When the gas-phase reaction MoOF4 + Si(OOH)(OSiH3)3 → Mo(OOSi(OSiH3)3)(OH)F4 (second reactant: a molecular model of a hydroperoxide; surface modeled: silica) is calculated with transition-state theory with Eckart tunneling on r²SCAN-D4//ωB97X-D3(BJ) (remark: not checked against measurements; another of the model's groups binds in the highest saddle, which may lie too low), the log10 of the rate constant in cm³ molecule⁻¹ s⁻¹ (100 °C, high-pressure limit) is -23.6, the log10 of the rate constant in cm³ molecule⁻¹ s⁻¹ (200 °C, high-pressure limit) is -22.3, the log10 of the rate constant in cm³ molecule⁻¹ s⁻¹ (300 °C, high-pressure limit) is -21.3 and the log10 of the rate constant in cm³ molecule⁻¹ s⁻¹ (400 °C, high-pressure limit) is -20.6.
When the gas-phase reaction HF + cyclo[OSiH2OSiH2OSiH2] → HOSiH2OSiH2OSiH2F (second reactant: a molecular model of a siloxane ring of three Si; surface modeled: silica) is calculated with transition-state theory with Eckart tunneling on PBE0-D3(BJ)//ωB97X-D3(BJ) (remark: not checked against measurements), the log10 of the rate constant in cm³ molecule⁻¹ s⁻¹ (100 °C, high-pressure limit) is -21.3, the log10 of the rate constant in cm³ molecule⁻¹ s⁻¹ (200 °C, high-pressure limit) is -19.5, the log10 of the rate constant in cm³ molecule⁻¹ s⁻¹ (300 °C, high-pressure limit) is -18.2 and the log10 of the rate constant in cm³ molecule⁻¹ s⁻¹ (400 °C, high-pressure limit) is -17.3.
We ran transition-state theory with Eckart tunneling on r²SCAN-D4//ωB97X-D3(BJ) on the gas-phase ligand exchange MoCp2Cl2 + AlH3 → MoHCp2Cl + AlH2Cl (remark: not checked against measurements; overstated, as the saddle lies below the reactants) and found that its log10 of the rate constant in cm³ molecule⁻¹ s⁻¹ (100 °C, high-pressure limit) is -13.9, its log10 of the rate constant in cm³ molecule⁻¹ s⁻¹ (200 °C, high-pressure limit) is -14.0, its log10 of the rate constant in cm³ molecule⁻¹ s⁻¹ (300 °C, high-pressure limit) is -14.1 and its log10 of the rate constant in cm³ molecule⁻¹ s⁻¹ (400 °C, high-pressure limit) is -14.1.
When the exchange reaction SnCl4(g) + SiH2I2(g) → SnCl3I(g) + SiH2ClI(g) is calculated with transition-state theory with Eckart tunneling on ωB97M-V//ωB97X-D3(BJ) (remark: not checked against measurements), the log10 of the rate constant in cm³ molecule⁻¹ s⁻¹ (100 °C, high-pressure limit) is -29.3, the log10 of the rate constant in cm³ molecule⁻¹ s⁻¹ (200 °C, high-pressure limit) is -26.2, the log10 of the rate constant in cm³ molecule⁻¹ s⁻¹ (300 °C, high-pressure limit) is -24.2 and the log10 of the rate constant in cm³ molecule⁻¹ s⁻¹ (400 °C, high-pressure limit) is -22.8.
We ran transition-state theory with Eckart tunneling on PBE0-D3(BJ)//ωB97X-D3(BJ) on the gas-phase abstraction PtF6 + CH3 → PtF5 + CH3F (remark: not checked against measurements; spin-contaminated; part of the path wasn't followed, so the barrier may be higher; overstated, as the saddle lies below the reactants; the pair may be trapped as a complex; strong spin-orbit coupling is left out) and found that its log10 of the rate constant in cm³ molecule⁻¹ s⁻¹ (100 °C, high-pressure limit) is -9.2, its log10 of the rate constant in cm³ molecule⁻¹ s⁻¹ (200 °C, high-pressure limit) is -9.2, its log10 of the rate constant in cm³ molecule⁻¹ s⁻¹ (300 °C, high-pressure limit) is -9.1 and its log10 of the rate constant in cm³ molecule⁻¹ s⁻¹ (400 °C, high-pressure limit) is -9.1.
We ran transition-state theory with Eckart tunneling on PW6B95-D3(BJ)//ωB97X-D3(BJ) on the gas-phase silylation Pt(CH2CHCH2)2 + SiH4 → Pt(CH2CHCH2)(SiH3) + CH3CHCH2 (remark: not checked against measurements; part of the path wasn't followed, so the barrier may be higher; the pair may be trapped as a complex) and found that its log10 of the rate constant in cm³ molecule⁻¹ s⁻¹ (100 °C, high-pressure limit) is -19.0, its log10 of the rate constant in cm³ molecule⁻¹ s⁻¹ (200 °C, high-pressure limit) is -17.5, its log10 of the rate constant in cm³ molecule⁻¹ s⁻¹ (300 °C, high-pressure limit) is -16.5 and its log10 of the rate constant in cm³ molecule⁻¹ s⁻¹ (400 °C, high-pressure limit) is -15.8.
We ran transition-state theory with Eckart tunneling on r²SCAN-D4//ωB97X-D3(BJ) on Rh(acac) + SiH2Cl2 → Rh(SiH2Cl)(acac)Cl (oxidative addition, gas phase) (acac: acetylacetonate) (remark: the same calculation in ωB97M-V missed its lab check on rates; in ωB97M-V at 300 °C it's limited by collisions, so only an upper bound; a ground state's spin is unsure; needs a change of spin, so may be far slower; overstated, as the saddle lies below the reactants; may be far slower at low pressure) and found that its log10 of the rate constant in cm³ molecule⁻¹ s⁻¹ (100 °C, singlet path, high-pressure limit) is -9.6, its log10 of the rate constant in cm³ molecule⁻¹ s⁻¹ (200 °C, singlet path, high-pressure limit) is -9.5, its log10 of the rate constant in cm³ molecule⁻¹ s⁻¹ (300 °C, singlet path, high-pressure limit) is -9.5 and its log10 of the rate constant in cm³ molecule⁻¹ s⁻¹ (400 °C, singlet path, high-pressure limit) is -9.4.
When the gas-phase reaction CH3CH2SH + Si(O)(OSiH3)3 → CH2CH2SH + Si(OH)(OSiH3)3 (second reactant: a molecular model of a non-bridging oxygen, which is an Si-O radical; surface modeled: silica) is calculated with transition-state theory with Eckart tunneling on PBE0-D3(BJ)//ωB97X-D3(BJ) (remark: not checked against measurements; overstated, as the saddle lies below the reactants), the log10 of the rate constant in cm³ molecule⁻¹ s⁻¹ (100 °C, high-pressure limit) is -13.4, the log10 of the rate constant in cm³ molecule⁻¹ s⁻¹ (200 °C, high-pressure limit) is -14.1, the log10 of the rate constant in cm³ molecule⁻¹ s⁻¹ (300 °C, high-pressure limit) is -14.6 and the log10 of the rate constant in cm³ molecule⁻¹ s⁻¹ (400 °C, high-pressure limit) is -14.8.